DFT results

Ga3AlPAs3 (Amm2), +0.8% uniaxial strain along [010]
functional: HSE06@PBE
theoretical smallest direct gap: 1.394 eV

WC-type MoN (P-6m2), -2% uniaxial strain along [1-100]
functional: DFT (LDA)
density of states within about 0.2 eV of the Fermi energy: 0.518 states/eV per atom
avg. Fermi velocity vF: 6.578 10⁵ m/s
E_strain: 7.318 meV atom⁻¹
uniaxial stress (tension positive): -12.09 GPa

B₄CoFe₃ (Pm), -3.6% [010] uniaxial strain
functional: DFT-PBEsol
net spin moment: 0.4 μB per atom

MgCdHf2O6 (R3)
functional: SevenNet-l3i5+D3(BJ) (machine-learned potential)
enthalpy of formation: -2.9 eV per atom